Simulation summary

According to optB88-vdW//rev-vdW-DF2, CNC(CH3)NC* dissociation to CNC(CH2)NC* + H* on the CoSi(100) surface exposing both Co and Si (remark: the same calculation in rev-vdW-DF2 missed its lab check) has an activation energy from the adsorbed reactant of 1.08 eV. According to r²SCAN+rVV10//rev-vdW-DF2, the reaction C2* → 2 C* on Si-terminated IrSi(011) (axes b < a < c) (remark: the same calculation in rev-vdW-DF2 missed its lab check; a lower path, on which other bonds change too, may exist) has an activation energy from the adsorbed reactant of 2.77 eV. At the optB88-vdW//rev-vdW-DF2 level, scission of Al(CH3)F2* into Al(CH3)F* and F* on γ-TiAl(110) terminated by Al (remark: the same calculation in rev-vdW-DF2 missed its lab check) shows an activation energy from the adsorbed reactant of 0.63 eV and a transition-state energy referenced to the vapour-phase reactant of -1.29 eV. At the optB88-vdW//rev-vdW-DF2 level, the reaction Mo(N(CH3)2)* → Mo(CH3NCH2)* + H* on Si-terminated hexagonal MoSi2(10-11) (remark: the same calculation in rev-vdW-DF2 missed its lab check; the surface itself rearranges; the barrier may be too low, as DFT didn't follow the whole path) shows an activation energy from the adsorbed reactant of 0.81 eV. According to optB88-vdW//rev-vdW-DF2, the surface reaction Ru(cyclo[CH2CHCHCHCHCH])(CO)3(ads) → Ru(CO)3(ads) + cyclo[CH2CHCHCHCHCH](ads) on RuAl(100) (Al termination) (remark: the same calculation in rev-vdW-DF2 missed its lab check) has an activation energy from the adsorbed reactant of 0.06 eV. According to optB88-vdW//rev-vdW-DF2, the reaction Mo(NH2)(PF3)* → Mo(NH)(PF3)* + H* on Mo/N-terminated β-Mo2N(001) (remark: the same calculation in rev-vdW-DF2 missed its lab check) has an activation energy from the adsorbed reactant of 1.20 eV. According to RPBE//rev-vdW-DF2, CH3NCH* → CH3N* + CH* on Al/Co-terminated CoAl(110) has an activation energy from the adsorbed reactant of 1.15 eV. According to RPBE//rev-vdW-DF2, NH2(ads) → NH(ads) + H(ads) on NiSi(010) (Ni/Si termination, b < a < c) has an activation energy from the adsorbed reactant of 1.14 eV.